hybrid DFT (HSE06) gives Sb on N's site in wurtzite AlN [P63mc] (charge +3, spin 3/2, about C3v symmetry, nucleus: N with 4 Al at 1.82 to 1.91 Å, 3.42 Å from the atom with the most spin, mean of 3 alike) (remark: the ground state is unsure) a nitrogen-14 hyperfine interaction tensor eigenvalue closest to zero of 1.00 MHz, an intermediate-magnitude principal value of the ¹⁴N hyperfine tensor of 1.02 MHz, a largest-magnitude principal component of the nitrogen-14 hyperfine interaction of 3.94 MHz and a core-polarization correction to the ¹⁴N Fermi-contact hyperfine coupling of -0.87 MHz.